Simulation summary

Crystal	Space group	Theory	Volumetric mass density [g/cc]	Energy above the convex hull of competing phases [meV/atom]	Cohesive energy [eV per atom]	DOS at E_F [per eV per atom]
In2Pt3	P6_3/mmc	DFT-PBE	13.97	-40	4.73	0.14